Calculated properties

Compound  Case  Functional  Remark  Result
O vacancy that has trapped two H in amorphous In–Ga–Zn oxide of composition In:Ga:Zn = 3:1:2  site-averaged value  HSE06 (relaxed in HSE06) + transition-state theory with r2SCAN prefactors  a learned potential made the glass; not checked against measurements; in r2SCAN it would probably ionise first at some sites; a larger cell would probably lower r2SCAN's barrier at most sites  log₁₀(k/s⁻¹), 2 M–H → H₂ via the lowest barrier, charge state 0, 100 °C -1.4; log₁₀(k/s⁻¹), 2 M–H → H₂ via the lowest barrier, charge state 0, 250 °C 2.7; log₁₀(k/s⁻¹), 2 M–H → H₂ via the lowest barrier, charge state 0, 400 °C 5.0
V_O in a-InGaZnO₄ (cooling rate 3 K/ps)  site-averaged value  HISS + transition-state theory with r2SCAN prefactors  a learned potential made the glass; not checked against measurements  log10 rate constant (s⁻¹) at 100 °C for the lowest-barrier vacancy migration step, q = +2 2.7; log10 rate constant (s⁻¹) at 250 °C for the lowest-barrier vacancy migration step, q = +2 5.6; log10 rate constant (s⁻¹) at 400 °C for the lowest-barrier vacancy migration step, q = +2 7.3
an O vacancy holding one H in amorphous In-Ga oxide (In:Ga = 3:1)  mean over sites  HSE06 + transition-state theory with r2SCAN prefactors  a learned potential made the glass; not checked against measurements; in r2SCAN it would probably ionise first at some sites  log10 of the hop rate (s⁻¹) for the lowest-barrier jump of metal-bound H to form a hydroxyl, charge state +1, 100 °C -1.8; log10 of the hop rate (s⁻¹) for the lowest-barrier jump of metal-bound H to form a hydroxyl, charge state +1, 250 °C 2.5; log10 of the hop rate (s⁻¹) for the lowest-barrier jump of metal-bound H to form a hydroxyl, charge state +1, 400 °C 4.9
H₂ as a molecular interstitial in an amorphous oxide with cation composition Ga:Zn = 1:2  mean over sites next to voids  HSE06 + transition-state theory with r2SCAN prefactors  a learned potential made the glass; not checked against measurements  log10 rate constant (s⁻¹) for the lowest-barrier conversion of H₂ into one metal-bound H and a hydroxyl, q = 0, T = 100 °C 5.9; log10 rate constant (s⁻¹) for the lowest-barrier conversion of H₂ into one metal-bound H and a hydroxyl, q = 0, T = 250 °C 7.5; log10 rate constant (s⁻¹) for the lowest-barrier conversion of H₂ into one metal-bound H and a hydroxyl, q = 0, T = 400 °C 8.4